First-principles data

- (010) surface of β (C2/m) Ga2O3, chemical potential of water -1.0 eV, referenced to the energy of a free H2O molecule at 0 K, lowest-energy termination identified: r²SCAN+rVV10 (remark: not checked against measurements) water uptake per unit area 5.8 H2O per nm²